Computed values

copper(II) fluoride, freestanding sheet; HSEsol; maximum spin magnetic moment on a single atom 0.805 μB
LaAs (P63/mmc), started as wurtzite; SevenNet-0 (machine-learned potential); heat of formation -1.33 eV/atom [expt.: LaAs (NaCl structure, Fm-3m): formation enthalpy = -73 kcal/mol]